Computed values

Compound  Symmetry  Case  Theory  Remark  Result
TaNiRhZn  I-4m2  -  r2SCAN meta-GGA  doubtful  Drude plasma energy (mean over directions) 1.651 eV; Drude plasma energy (in the basal plane) 1.810 eV; resistivity times mean free path, ρλ (mean over directions) 89.40 10⁻¹⁶ Ω m²; resistivity times mean free path, ρλ (in the basal plane) 77.42 10⁻¹⁶ Ω m²
Cd3Sn  P4/mmm  on the lattice of In3Sn  DFT (PBEsol)  -  Drude plasma energy (mean over directions) 8.822 eV; Drude plasma energy (in the basal plane) 8.829 eV; Drude plasma energy (along c) 8.807 eV; resistivity times mean free path, ρλ (mean over directions) 8.276 10⁻¹⁶ Ω m²; resistivity times mean free path, ρλ (in the basal plane) 8.266 10⁻¹⁶ Ω m²; resistivity times mean free path, ρλ (along c) 8.297 10⁻¹⁶ Ω m²